formula  space group  system  functional  remark  result
diamond cubic Si  Fd-3m  zinc-carbon pair (Zn_Si–C_Si), charge -1, spin 1/2, about Cs symmetry, nucleus: Si with 4 Si at 2.36 to 2.38 Å, 2.37 Å from the atom with the most spin, mean of 2 alike  PBEsol on HSE06 geometries  the isotropic part lacks core polarization  isotropic part of the ²⁹Si hyperfine tensor -16.5 MHz; ²⁹Si anisotropic HFCC A_aniso (A∥ = A_iso + 2A_aniso) -4.93 MHz
Hf(NEtMe)4 adsorbed on bare monoclinic ZrO2(-111)  -  molecular adsorption, coverage 0.75 nm⁻²  rev-vdW-DF2//r2SCAN+rVV10  not checked against measurements  adsorption energy (negative if bound) -2.97 eV
In-Ga-Zn oxide (amorphous, 1:3:6 metal atomic ratio)  -  Zn atom (bonded to 5 O; 3.63 Å from the defect) at interstitial H (charge +1; as a hydroxyl; nearest metals Zn at 2.4 Å, Zn at 2.5 Å, Zn at 2.7 Å, Ga at 2.9 Å and In at 2.9 Å)  r²SCAN  such values missed their lab check; a learned potential made the glass  ⁶⁷Zn quadrupolar coupling constant C_Q -15.5 MHz; quadrupolar asymmetry parameter ηQ 0.61
Ni⁺ + CO + 2e⁻ product channel in the electron ionization of gas-phase Ni(CO)  -  -  CCSD(T)//ωB97X-D3(BJ)  not checked against measurements; a large triples correction  0 K thermochemical threshold energy 9.60 eV
Ge-Si bond breaking by OH⁻(aq) in SiGe modeled as a Ge(SiH3)3-SiH3 cluster  -  1 M etchant, +3 explicit H2O, direct reaction, no adduct formed  ωB97M-V/C-PCM//B3LYP-D4  this method missed its lab check  complexation free energy at 25 °C (reactant complex minus separated reactants) 40.0 kJ mol⁻¹; Gibbs free energy change from the separated reactants to the bond-cleaved intermediate bearing a new group on the central atom at 25 °C 118.0 kJ mol⁻¹; Gibbs free energy of the second transition state (H transfer) relative to the separated reactants at 25 °C 130.2 kJ mol⁻¹; product-complex free energy at 25 °C, referenced to the free reactants 45.9 kJ mol⁻¹
gas-phase dissociative ionization e⁻ + SnMeCl → SnMe + Cl⁺ + 2 e⁻  -  -  r2SCAN-D4//ωB97X-D3(BJ)  not checked against measurements  0 K thermochemical threshold energy 17.05 eV
NH3 adsorbed on AlN(0001), with NH2 on three in four of the top Al atoms and NH3 on the rest  -  molecular adsorption, coverage 1.00 nm⁻²  rev-vdW-DF2//r2SCAN+rVV10  not checked against measurements; the slab has an unscreened polarization field  adsorption energy (negative if bound) -0.24 eV
gas-phase dissociation Hf(NMe2)2(OiPr)⁺ → Hf(NMe2)(OiPr)⁺ + NMe2  -  -  ωB97M-V//ωB97X-D3(BJ)  not checked against measurements  reaction energy for dissociation at 0 K 4.18 eV
wurtzite BeO  -  cobalt-on-beryllium substitution  r²SCAN  -  local magnetic moment on the Co atom in charge state 0, within its PAW sphere 2.57 μB; local magnetic moment on the Co atom in charge state -1, within its PAW sphere 1.84 μB; local magnetic moment on the Co atom in charge state -2, within its PAW sphere 1.22 μB
tetragonal La2Ni2In  P4/mbm  r2SCAN-relaxed structure  r²SCAN  -  a-axis ρ₀λ figure of merit in the constant-mean-free-path approximation 17.4 ×10⁻¹⁶ Ω m²; resistivity–mean free path product for transport along c, constant-λ approximation 13.2 ×10⁻¹⁶ Ω m²; ρ·λ (constant-MFP model, with ρ taken as 3/Tr σ) 15.8 ×10⁻¹⁶ Ω m²
anatase-type TiO2 with a clean exposed (101) plane  -  ordered monolayer of the alcohol C18H38O (R-OH → RO* + H*, R = octadecyl, H* on a surface anion), 1-molecule cell, 2.58 molecules/nm²  rev-vdW-DF2  this kind of calculation missed its lab check; such changes were mostly too negative; protons moved, so the layer isn't quite the equation's product  work function change upon coating (vacuum level shift, no band bending) -1.32 eV
H2O surface species on C54-TiSi2(131) with Si and Ti in the outermost layer (axis lengths a < b < c)  -  -  r2SCAN+rVV10//rev-vdW-DF2  the same calculation in rev-vdW-DF2 missed its lab check on binding energies  Gibbs adsorption energy within the harmonic approximation at 200 °C and 10 Pa -0.16 eV; Gibbs adsorption energy within the harmonic approximation at 300 °C and 10 Pa 0.05 eV; Gibbs adsorption energy within the harmonic approximation at 400 °C and 10 Pa 0.26 eV
bare α-Al2O3 (0001) substrate  -  C atom (bonded to 2 H, C and Zn, and to Al of the surface; C-C 1.54 Å, C-Zn 2.18 Å, C-surface Al 2.13 Å) of intact adsorbed ZnEt2, θ = 0.73 nm⁻²  HSE06 ΔSCF on r2SCAN+rVV10 geometries  not checked against measurements; at best metastable, as a reacted form is lower  core-level C 1s binding-energy shift (relative to C bonded to 2 H, C and Zn in gaseous ZnEt2) 0.26 eV
HCN(ads) on CoSi2(111) with Si termination  -  -  RPBE//rev-vdW-DF2  the same calculation in rev-vdW-DF2 missed its lab check  adsorption energy E_ads (negative = bound) -0.70 eV; ΔEf (vs. CH4(g), NH3(g), H2(g)) 2.50 eV
clean (100) facet of TiN  -  ordered monolayer of the thiol C6H6S (R-SH → RS* + ½ H2, R = phenyl), 1-molecule cell, 3.74 molecules/nm²  r2SCAN+rVV10 on rev-vdW-DF2 geometries  this kind of calculation missed its lab check; such changes were mostly too negative  work function difference (coated minus uncoated) 1.04 eV
gas-phase oxidative addition IrCp + H2 → IrH2Cp  -  -  PW6B95-D3(BJ)//ωB97X-D3(BJ)  the same calculation in ωB97M-V missed its lab check on activation energies; a lower saddle may exist; strong spin-orbit coupling is left out  enthalpy of activation at 298 K (triplet pathway, from separated reactants) -1.8 kJ mol⁻¹
gas-phase reaction InCl2(acac) → InCl(acac) + Cl  -  acac: acetylacetonato  a collision-limit estimate on ωB97M(2)//PBE0-D3(BJ)  not checked against measurements  upper-limit estimate of log10(k∞ / s⁻¹) at T = 200 °C -25.6; upper-limit estimate of log10(k∞ / s⁻¹) at T = 300 °C -18.1; upper-limit estimate of log10(k∞ / s⁻¹) at T = 400 °C -12.8
ferroelectric Pca21-phase HfO2 with uncompensated V_O (3.12% of O sites)  -  unstressed, Hf32O62 simulation cell, uniform polarization switching through a tetragonal intermediate structure  LDA  not checked against measurements  ferroelectric switching barrier 75.4 meV per formula unit; energy offset of the reversed-polarization state from the starting state, without dopant migration 0.0 meV per formula unit; Ps = ΔP/2 along the c axis 58.3 μC/cm²
C  Fd-3m  under a constant hydrostatic pressure of 4 GPa, in tension along [100], other stresses relaxed, stress and strain counted from the hydrostatic state  r²SCAN  -  true stress at 1% tensile strain 11.0 GPa; true stress at 2.5% tensile strain 27.2 GPa; true stress at 5% tensile strain 53.1 GPa; true stress at 7.5% tensile strain 77.5 GPa; true stress at 10% tensile strain 100.4 GPa; true stress at 12.5% tensile strain 121.4 GPa
polar orthorhombic (Pca21) Hf0.5Zr0.5O2 with S on 3.12% of the anion sites  -  stress-free, one quasi-random Hf16Zr16O62S2 cell, uniform polarization reversal through the tetragonal structure  r2SCAN+rVV10  this method missed its lab check; the tetragonal structure is distorted; real films switch at far lower fields  intrinsic switching field from the maximum slope of the energy path, forward 16.1 MV/cm; Ec (intrinsic, max. path slope, backward) 17.1 MV/cm
dehydrated a-SiO2 surface carrying free OH groups (1.4 per nm²) alongside strained, exposed Si atoms  -  F atom (bonded to Si of the surface) of reacted WF6 (split into F5W (on O) and F (on Si)), θ = 0.69 nm⁻²  PBEsol ΔSCF on r2SCAN+rVV10 geometries  its lab check passed, but had no case like this; one small patch, and a learned potential made the glass; the surface is metastable, as it has a lower form; other products may be lower  binding energy Eb of the fluorine 1s level with respect to the vacuum level of the surface without adsorbates (calibrated to one measured line) 692.59 eV
an isolated pair of neutral B and Re atoms  -  lowest electronic state found, head-on collision, by centre-of-mass energy  scalar-relativistic LDA  not checked against measurements; lacks spin-orbit coupling, which matters here  r_min at 1 eV 1.357 Å; r_min at 3 eV 1.310 Å; r_min at 10 eV 1.199 Å; r_min at 30 eV 1.037 Å; r_min at 100 eV 0.814 Å; r_min at 300 eV 0.613 Å
CHC* → CH* + C* on Al-terminated Al3Ti(110)  -  -  harmonic transition-state theory on rev-vdW-DF2  this method missed its lab check on barriers; the saddle has no imaginary mode on a rigid slab  decadic logarithm of the forward rate coefficient in s⁻¹ at 200 °C 3.9; decadic logarithm of the forward rate coefficient in s⁻¹ at 300 °C 5.5; decadic logarithm of the forward rate coefficient in s⁻¹ at 400 °C 6.6; log10 of the reverse reaction rate per site in s⁻¹ at unit coverages and 300 °C 8.7
aqueous cleavage of the Si-N bond of Si(SiH3)(NH2)2-NHSiH3 (a cluster model of silicon-rich nitride) by HF2⁻  -  1 M etchant, 3 more waters treated explicitly, associative channel, distinct from the lowest-lying path found  PBE0-D3(BJ)/SMD//B3LYP-D4  this method missed its lab check; ωB97M-V's Si-N barriers are far below those from measured etch rates  Gibbs free energy of activation ΔG‡ at 25 °C for the greatest climb from the reactants or any previously reached minimum 76.5 kJ mol⁻¹
W(110) with Ga in a quarter of its top layer  -  -  r2SCAN+rVV10  the added element's arrangement is assumed  work function Φ 4.78 eV
antipolar orthorhombic (Pbca) ZrO2 with Y on 12.5% of the cation sites and compensating vacancies on 3.12% of the O sites, with the dopants filling adjacent cation planes in turn, normal to the polar phase's a axis  -  Zr28Y4O62 supercell, zero stress  r2SCAN+rVV10  -  effective coordination number of Y 6.4; average bond length lav of Y 2.272 Å; effective coordination number of Zr 6.6; average bond length lav of Zr 2.143 Å; effective coordination number of O 3.4; average bond length lav of O 2.152 Å
Si at the Σ17 (410)[001] symmetric tilt grain boundary in fcc Cu  -  substituting for Cu 2.7 Å from the boundary plane, one solute atom per 0.79 nm²  r²SCAN  this method missed its lab check  segregation energy relative to a substitutional site in bulk Cu (negative = favorable segregation) -0.04 eV
the gas-phase protolysis TiBr4 + CH3OH → Ti(CH3O)Br3 + HBr  -  -  transition-state theory with Eckart tunneling on CCSD(T)//ωB97X-D3(BJ)  the same calculation in ωB97M-V missed its lab check on rates; its basis overbinds saddles with such heavy atoms, so the barrier is probably too low  log10 of the high-pressure-limit rate constant (cm³ molecule⁻¹ s⁻¹) at 100 °C -17.2; log10 of the high-pressure-limit rate constant (cm³ molecule⁻¹ s⁻¹) at 200 °C -16.4; log10 of the high-pressure-limit rate constant (cm³ molecule⁻¹ s⁻¹) at 300 °C -15.9; log10 of the high-pressure-limit rate constant (cm³ molecule⁻¹ s⁻¹) at 400 °C -15.5
gas-phase dissociative electron attachment e⁻ + GeMe3(SiMe3) → GeMe3 + SiMe3⁻  -  -  B2GP-PLYP-D3(BJ)//ωB97X-D3(BJ)  not checked against measurements  0 K thermochemical threshold energy 2.50 eV
pair of neutral Ti and Fe atoms in vacuum  -  energies in the center-of-mass system, collision at zero impact parameter, lowest state found  scalar-relativistic r2SCAN  not checked against measurements; r2SCAN's free Ti atom has a configuration that isn't the lowest in CCSD(T)  r_min at 1 eV 1.362 Å; r_min at 3 eV 1.316 Å; r_min at 10 eV 1.215 Å; r_min at 30 eV 1.073 Å; r_min at 100 eV 0.873 Å
pair of neutral O and Bi atoms in vacuum  -  energies in the center-of-mass system, collision at zero impact parameter, lowest state found  scalar-relativistic r2SCAN  not checked against measurements  r_min at 300 eV 0.731 Å; r_min at 1000 eV 0.511 Å; r_min at 3000 eV 0.343 Å
hydroxylated monoclinic HfO2(-111), with 2.3 terminal OH and 2.3 bridging OH per nm²  -  reaction O-H* + SiH3(NSi2H6) → O-SiH3* + disilazane (first ligand exchange), 1.31 nm² cell  transition-state theory on r2SCAN+rVV10  this method missed its lab check on barriers; a more strongly bound state lies off this path; other bonds change too; the products lie above the transition state  log10 of the rate constant in s⁻¹ from the adsorbed state at 100 °C 9.3; log10 of the rate constant in s⁻¹ from the adsorbed state at 200 °C 9.9; log10 of the rate constant in s⁻¹ from the adsorbed state at 300 °C 10.2; log10 of the rate constant in s⁻¹ from the adsorbed state at 400 °C 10.5